DFT results

bcc Mo(001) / Al-terminated CsCl-type RuAl(001) junction, stack given from the bottom up, maximum strain 2.8%, parallel close-packed rows by r2SCAN + Landauer transport (remark: this method missed its lab check on sharp joins of pure metals; an idealized interface; it has moments that may be an artifact) -> Sharvin-corrected specific resistance 3.25 fΩ m², mean electron reflection probability for incidence from the lower Mo 80.9 %, mean electron reflection probability for incidence from the upper RuAl 81.3 %, Landauer–Büttiker conductance per unit area 0.2496 ×10¹⁵ S/m²